Simulation summary

We ran DD-r2SCANH with spin-orbit coupling on RbLuSe₂ in R3̄m and found that its difference between the lowest direct and fundamental band gaps (E_dir − Eg) in DD-r2SCANH is 0.87 eV.
When GdRu₂Si₂ in I4/mmm is calculated with r2SCAN meta-GGA, the modulus of rigidity is 87 GPa and the modulus of elasticity in tension is 219 GPa.
We ran DFT (PBE) on Rb₂LiAsO₄ in Cmc2₁ and found that its magnetization M is 0.00 μ_B/atom.
When Zr₅Nb₃Cd₂Al₄ in Pmm2 is calculated with r2SCAN meta-GGA, the average volume per atom is 19.1 Å³ per atom.
When Co₂WCl₇ in P2/c (element: W) is calculated with PBEsol+U+V (U and V by linear response), the largest magnetic moment on any atom calculated with PBEsol+U+V is 2.69 μB.
We ran the RPA on formation and cohesion (on PBEsol's orbitals) on Pd2CuAl in P4/mmm and found that its RPA formation energy is -0.66 eV/atom and its cohesive energy in the random-phase approximation is 4.03 eV/atom.
We ran r2SCAN+rVV10 on AgPb₂YSe₄ in C2/m and found that its calculated band gap Eg is 1.45 eV.
We ran r2SCAN+U+V on VTcCl₆ in P3̄1c (element: V) and found that its average linear-response Hubbard U (r2SCAN) is 5.53 eV and its average metal–ligand intersite Hubbard V from linear response (r2SCAN) is 0.53 eV.
We ran r2SCAN meta-GGA on CePt2B2C in I4/mmm and found that its average volume per atom is 13.2 Å³ per atom.
We ran HSE06 hybrid DFT on AgCoS₂ in P6₃/mmc and found that its calculated band gap Eg is 1.23 eV.
When Sc3Co4Ge4 in Immm is calculated with r2SCAN meta-GGA, the average volume per atom is 15.2 Å³ per atom.
When Co₂₀Al₃B₆ in Fm3̄m is calculated with r2SCAN meta-GGA, the average volume per atom is 9.7 Å³ per atom.